bilayer of ZrSSe (Se-Zr-S from the bottom) on GaSe midway between AbbA BaC and AbbA CbA stacking, site order bottom to top, uppercase = anion, coherently strained layers / r2SCAN+rVV10 (remark: not checked against measurements) / energy difference from the AbbA BaC stacking order 7.67 meV per unit cell / perpendicular distance between facing atomic planes of neighbouring layers 3.325 Å / Δφ (electrostatic potential in vacuum, above minus below) -8.2 mV
wurtzite AlN (P63mc), Y on Al's site next to interstitial N, charge -3, atom: Y with 5 N at 2.13 to 2.40 Å, part of the defect / HSE06 ΔSCF on r2SCAN geometries (remark: such values missed their lab check, which had only other elements) / Y 3d core-level binding energy shift relative to substitutional Y on the Al site in charge state 0 -1.85 eV